Computed values

YScIn2N4 in Pmm2, uniaxially strained by -0.8% along [100] by PET-OMat-S (machine-learned potential) → energy relative to the unstrained cell 0.717 meV/atom, uniaxial stress, positive in tension -2.230 GPa
Ge2ZrTiO6 in P4mm by PBEsol → calculated band gap 1.5 eV